Calculated properties

| Crystal | Space group | Case | Method | Remark | Result |
|---|---|---|---|---|---|
| gas-phase reaction tmeda → CH3N(CH3)CHCH2 + HN(CH3)2 | - | tmeda: tetramethylethylenediamine | RPBE//PBE0-D3(BJ) | the same calculation in ωB97M-V missed its lab check on main-group barriers | ΔH‡ at 298 K for one step 235.8 kJ/mol |
| the reaction Ir(hfac)(CO)2* → Ir(CO)2* + hfac* on Ir(111) | - | hfac: hexafluoroacetylacetonate | harmonic transition-state theory on RPBE//rev-vdW-DF2 | DFT didn't follow the whole path | log10 k$_{fwd}$ (s⁻¹) at 200 °C 3.9; log10 k$_{fwd}$ (s⁻¹) at 300 °C 5.5; log10 k$_{fwd}$ (s⁻¹) at 400 °C 6.7; log10 of the reverse rate constant in s⁻¹ at 300 °C, per site at unit coverages 3.7; log10 of the reaction probability per gas-surface collision at 300 °C -13.5 |
| SiO$_2$(101) (α-cristobalite) with a surface F density of 4.9 nm⁻² | - | recoil ejection of O from the surface, kick 25° from the outward normal at a random open azimuth to the O atom, which has 2 O-Si bonds to the surface and lies 1.42 Å below the highest atom, 1.63 nm² cell at 0 K, one trajectory after a recoil of 14.03 eV | r2SCAN molecular dynamics | - | normal kinetic energy of the O atom at 57.24 fs 1.33 eV |
| gas-phase dissociative ionization e⁻ + BMe2(NSi2H6) → BMe(NSi2H6) + CH3⁺ + 2 e⁻ | - | - | r2SCAN-D4//ωB97X-D3(BJ) | not checked against measurements | thermodynamic threshold (T = 0 K) 14.12 eV |
| amorphous InGaZnO4 | - | O atom (neighbours Zn at 1.85 Å (which has 3 O), Ga at 1.92 Å (4 O), Zn at 2.14 Å (4 O), In at 2.41 Å (6 O); 1.92 Å from the defect) at an O vacancy (charge +2; the missing O was bonded to 1 Ga and 2 Zn; nearest metals Zn at 2.0 Å, Zn at 2.0 Å, Ga at 2.6 Å, Ga at 2.9 Å and In at 3.7 Å), 1 eV broadening, energy scale calibrated to ZnO's measured peak | LAK with a full core hole on r2SCAN geometries | not checked against measurements; a learned potential made the glass; includes a lasting rearrangement of the glass | oxygen K-edge photoabsorption cross section at peak 1 of 3 1.17 Mb; O K-edge XAS peak cross-section (peak 2 of 3) 0.66 Mb; O K-edge XAS peak height (absolute cross section, 3rd of 3 peaks) 0.64 Mb |
| pristine Ru(0001) | - | surface Ru atom (bonded to 9 Ru, and to W of the adsorbate; level with the adsorbate-free surface's top heavy atom) beside reacted WOCl4 (split into Cl3OW (on Ru) and Cl (on Ru)), coverage 0.99 per nm² | r2SCAN ΔSCF on r2SCAN+rVV10 geometries | its lab check passed, but had no case like this; other products may be lower | Ru 3d5/2 core-level binding energy relative to E$_F$ (calibrated against one experimental peak) 279.70 eV; ΔBE(Ru 3d5/2) vs. the substrate peak -0.30 eV; Ru 3d5/2 initial-state shift vs. the substrate line -0.34 eV; final-state (screening) contribution to the Ru 3d5/2 binding energy shift from the substrate line 0.04 eV |
| gas-phase reaction TaCl5(NHMe2) → TaCl5 + HNMe2 | - | - | a collision-limit estimate on r2SCAN-D4//PBE0-D3(BJ) | not checked against measurements | log10 of the upper limit to the high-pressure-limit rate constant (s⁻¹) at 200 °C 5.8; log10 of the upper limit to the high-pressure-limit rate constant (s⁻¹) at 300 °C 8.0; log10 of the upper limit to the high-pressure-limit rate constant (s⁻¹) at 400 °C 9.6 |
| gas-phase reaction e + GeCl$_3$(NiPr$_2$) → GeCl$_3$ + NiPr$_2$⁺ + 2e with rearrangement of the cation | - | - | B2GP-PLYP-D3(BJ)//ωB97X-D3(BJ) | not checked against measurements | thermodynamic threshold (T = 0 K) 8.19 eV |
| CuAl | C2/m, no. 12 | stoichiometric crystal, cell with β = 125° | RPBE + transition-state theory with r2SCAN vibrations | the same calculation in r2SCAN missed its lab check on diffusion in compounds; leaves out a mechanism that could be faster; a lower path may exist | E$_a$(D$_f$.u., ∥ b, 300 °C) for net transport of whole formula units, non-tracer 1.51 eV; log10 D$_b$ of whole formula units (D$_b$ in cm²/s, net transport along b, not tracer) at 100 °C -21.5; log10 D$_b$ of whole formula units (D$_b$ in cm²/s, net transport along b, not tracer) at 300 °C -14.4; log10 D$_b$ of whole formula units (D$_b$ in cm²/s, net transport along b, not tracer) at 400 °C -12.4 |
| dissociative electron attachment to gas-phase TaF$_5$(CO) producing TaF$_5$⁻ and CO | - | - | B2GP-PLYP-D3(BJ)//ωB97X-D3(BJ) | not checked against measurements | thermodynamic threshold (T = 0 K) -0.66 eV |
| dissociation of adsorbed CH$_3$CH$_2$CHC into adsorbed CH$_3$CHCHC and H on the Ni/Si-terminated NiSi(111) surface | - | - | rev-vdW-DF2 | - | carbon-hydrogen distance in the activated complex (bond being broken) 1.49 angstrom; ν$_{imag}$ of the transition state (magnitude, slab frozen) 813 cm-1; net Bader charge of the adsorbate at the transition state -1.62 e; ZPE correction to the forward barrier -0.17 eV |
| Pd/1H-TaS$_2$ monolayer with one upper-face S monovacancy (one Pd atom, no substrate) | - | where it lands from above | rev-vdW-DF2 | the same calculation in r2SCAN+rVV10 missed its lab check | z (mid-plane of the sheet = 0) 1.64 angstrom |
| Sr$_3$Hf$_2$O$_7$ (Ruddlesden-Popper) | - | stress-free, space group Cmc21, the ideal Ruddlesden-Popper cell's axes a ≤ b | PBEsol on r2SCAN+rVV10 geometries | not checked against measurements | average BEC of O along a -2.65 e; mean Born effective charge Z*$_{bb}$ of O -2.65 e; average dynamical effective charge of oxygen in the c direction -2.61 e |
| gas-phase dissociation Mo(cod)(CO)2⁻ → Mo(CO)2⁻ + cod | - | cod: 1,5-cyclooctadiene | ωB97M-V//ωB97X-D3(BJ) | not checked against measurements | dissociation energy D_0 2.81 eV |
| Mg-doped rutile TiO$_2$ with 1 Mg replacing Ti and 1 O vacancy per 8 formula units | - | lowest arrangement found, (101) film clamped to the lattice of SnO2, space group P1 | HSE06 on r2SCAN+rVV10 geometries | not checked against measurements; for one orientation of the dopants | calculated band gap 3.84 eV |
| O-deficient monoclinic Hf$_{0.5}$Zr$_{0.5}$O$_2$ (P21/c) with 4.69% of O sites vacant and uncompensated | - | stress-free, one quasi-random Hf16Zr16O61 cell | r2SCAN+rVV10 | - | average AIM (Bader) charge of Hf 2.68 e; average AIM (Bader) charge of Zr 2.48 e; average AIM (Bader) charge of O -1.36 e |